DFT results

compound, symmetry, case, method, remark, result
FeIr5, P4/mmm, "Ni substituting for Fe, 1 in 8", PBEsol, -, a 2.696 angstrom; c 11.18 angstrom; average of the 12 shortest interatomic distances from the doping site 2.625 angstrom; change in average atomic volume -0.024 %
AlCo3Hf3In2Ir3, Imm2, -, SevenNet-0 (machine-learned potential), -, bulk modulus B0 180 GPa
RuCo2Al3, P4/mmm, "(110) surface, 4.1 Å film", HSE12, doubtful, maximum local spin moment 1.748 μ_B
NaCd2InS4, I-42m, "(100) surface, 15.1 Å film", r²SCAN, -, CBM depth below vacuum 4.41 eV